Calculated properties

* SrRh2Zn (space group R-3m), (11-20) surface, 10.9 Å film: vdW-DF2 (remark: doubtful: it includes the strain energy of another functional's geometry) γ_surf 1.01 J/m²
* orthorhombic CuCsSe (space group Cmcm, orthorhombic), (100) facet, 10.9 Å thick film: PET-MAD-S 1.6 (machine-learned potential) γ_surf 0.30 J/m²
* tetragonal GaNi₂Mg (space group P4/mmm, tetragonal), (110) facet, 4.1 Å thick film: MS-PBEl (remark: doubtful: it includes the strain energy of another functional's geometry) γ_surf 1.27 J/m²
* tetragonal MoW₂ZrN₂ (space group P4mm, tetragonal), (110) facet, 4.3 Å thick film: optPBE-vdW (remark: doubtful: it includes the strain energy of another functional's geometry) γ_surf 1.78 J/m²
* monoclinic Rh₂BaSi₂ (space group P2₁/c, monoclinic), (010) facet, 13.3 Å thick film: BEEF-vdW (remark: doubtful: it includes the strain energy of another functional's geometry) γ_surf 1.24 J/m²
* ScIn2AlN4 (space group I-4), (100) surface, 4.8 Å film: DFT-PBEsol γ_surf 2.05 J/m²
* Ti2Nb2C3N (space group R-3m), (11-20) surface, 7.7 Å film: SevenNet-0 (machine-learned potential) γ_surf 2.66 J/m²
* RaSr2S3 (space group P-3m1), (11-20) surface, 8.7 Å film: DFT-PBEsol γ_surf 0.74 J/m²
* XA-type GaCoMn₂, (110) facet, 4.0 Å thick film: N12 (remark: doubtful: it includes the strain energy of another functional's geometry) γ_surf 2.55 J/m²
* ilmenite-type ZnGeO3 (space group R-3), (10-11) surface, 16.5 Å film: SevenNet-l3i5 (machine-learned potential) γ_surf 1.16 J/m²
* tetragonal ULi₄O₅ (space group I4/m, tetragonal), (110) facet, 14.2 Å thick film: r2SCAN+SOC (remark: doubtful: it includes the strain energy of another functional's geometry) γ_surf 0.60 J/m²
* cubic ZnAu (space group P2₁3, cubic), (001) facet, 5.0 Å thick film: DFT-PBEsol γ_surf 0.91 J/m²